compound, symmetry, system, method, remark, result
diamond cubic Si, Fd-3m, "Mg on Si's site, in its lowest form at each charge", HSE06, -, "formation energy change ΔE_form of the defect in charge state 0 for a -1.5% hydrostatic change in cell volume 107 meV; formation energy change ΔE_form of the defect in charge state 0 for a +1.5% hydrostatic change in cell volume -108 meV; ΔEf at -2% biaxial strain in the (001) plane, lowest-energy defect orientation, q = 0 53 meV; ΔEf at +2% biaxial strain in the (001) plane, lowest-energy defect orientation, q = 0 -264 meV; ΔE_form (-1% strain, uniaxial stress ∥ [110], q = 0, most stable orientation) 10 meV; ΔE_form (+1% strain, uniaxial stress ∥ [110], q = 0, most stable orientation) -94 meV"
C54-titanium disilicide, -, Au at the Ti position (AuTi), PBEsol, not checked against measurements, ΔEf at a hydrostatic volume change ΔV/V0 = -1.5% 43 meV; ΔEf at a hydrostatic volume change ΔV/V0 = +1.5% -44 meV; change in defect formation energy at -2% biaxial strain in the (001) plane 27 meV; change in defect formation energy at +2% biaxial strain in the (001) plane -141 meV; change in defect formation energy at -1% strain under uniaxial stress along [100] -11 meV; change in defect formation energy at +1% strain under uniaxial stress along [100] 0 meV
elemental silver (Ag), -, substitutional Ni impurity (NiAg), PBEsol, this method missed its lab check, ΔEf at a hydrostatic volume change ΔV/V0 = -1.5% -73 meV; ΔEf at a hydrostatic volume change ΔV/V0 = +1.5% 69 meV; change in defect formation energy at -2% biaxial strain in the (111) plane -99 meV; change in defect formation energy at +2% biaxial strain in the (111) plane 115 meV; change in defect formation energy at -1% strain under uniaxial stress along [100] -7 meV; change in defect formation energy at +1% strain under uniaxial stress along [100] 8 meV
cobalt (Co), No. 225, substitutional Rh impurity (RhCo), RPBE, this method missed its lab check, ΔEf at a hydrostatic volume change ΔV/V0 = -1.5% 77 meV; ΔEf at a hydrostatic volume change ΔV/V0 = +1.5% -72 meV; change in defect formation energy at -2% biaxial strain in the (111) plane 162 meV; change in defect formation energy at +2% biaxial strain in the (111) plane -132 meV; change in defect formation energy at -1% strain under uniaxial stress along [100] 14 meV; change in defect formation energy at +1% strain under uniaxial stress along [100] -13 meV
IGZO (InGaZnO4), No. 10, "interstitial O complexed with Hf at the In position (O_{i}–Hf_{In}), with its cations ordered, in its lowest form at each charge", HSE06, the supercell may bias an open shell's anisotropy; not checked against measurements, "shift of the defect formation energy on -1.5% hydrostatic volume change, q = +2, Fermi level pinned at the valence band maximum 259 meV; shift of the defect formation energy on +1.5% hydrostatic volume change, q = +2, Fermi level pinned at the valence band maximum -253 meV; formation enthalpy change of the defect in charge state +2 with -2% equibiaxial strain in the (001) plane, Fermi energy at the valence-band edge -290 meV; formation energy change ΔE_form at the VBM for defect charge +2 (uniaxial stress ∥ [100], -1% strain) 5 meV; formation energy change ΔE_form at the VBM for defect charge +2 (uniaxial stress ∥ [100], +1% strain) -6 meV"
quartz (silicon dioxide), No. 154, "N interstitial (N_{i}), in its lowest form at each charge", HSE06, a doubtful electronic state; not checked against measurements, "shift of the defect formation energy on -1.5% hydrostatic volume change, q = +1, Fermi level pinned at the valence band maximum 26 meV; shift of the defect formation energy on +1.5% hydrostatic volume change, q = +1, Fermi level pinned at the valence band maximum -19 meV; formation enthalpy change of the defect in charge state +1 with -2% equibiaxial strain in the (001) plane, Fermi energy at the valence-band edge 58 meV; formation enthalpy change of the defect in charge state +1 with +2% equibiaxial strain in the (001) plane, Fermi energy at the valence-band edge -23 meV; change in defect formation energy at -1% strain under uniaxial stress along [100] for charge state +1, most favorable orientation, Fermi level at the VBM 3 meV; change in defect formation energy at +1% strain under uniaxial stress along [100] for charge state +1, most favorable orientation, Fermi level at the VBM -8 meV"
wurtzite GaN, P63mc, "F on N's site, in its lowest form at each charge", HSE06, not checked against measurements, "shift of the defect formation energy on -1.5% hydrostatic volume change, q = +2, Fermi level pinned at the valence band maximum 125 meV; shift of the defect formation energy on +1.5% hydrostatic volume change, q = +2, Fermi level pinned at the valence band maximum -125 meV; formation enthalpy change of the defect in charge state +2 with -2% equibiaxial strain in the (001) plane, Fermi energy at the valence-band edge 381 meV; formation enthalpy change of the defect in charge state +2 with +2% equibiaxial strain in the (001) plane, Fermi energy at the valence-band edge -128 meV; change in defect formation energy at -1% strain under uniaxial stress along [100] for charge state +2, most favorable orientation, Fermi level at the VBM 139 meV; change in defect formation energy at +1% strain under uniaxial stress along [100] for charge state +2, most favorable orientation, Fermi level at the VBM 4 meV"
indium(III) phosphide (InP), -, "O at the P position complexed with O at the P position (OP–OP), in its lowest form at each charge", HSE06, -, "formation energy change ΔE_form of the defect in charge state 0 for a -1.5% hydrostatic change in cell volume -235 meV; formation energy change ΔE_form of the defect in charge state 0 for a +1.5% hydrostatic change in cell volume 218 meV; ΔEf at -2% biaxial strain in the (001) plane, lowest-energy defect orientation, q = 0 -347 meV; ΔEf at +2% biaxial strain in the (001) plane, lowest-energy defect orientation, q = 0 228 meV; ΔE_form (-1% strain, uniaxial stress ∥ [110], q = 0, most stable orientation) -125 meV; ΔE_form (+1% strain, uniaxial stress ∥ [110], q = 0, most stable orientation) -1 meV"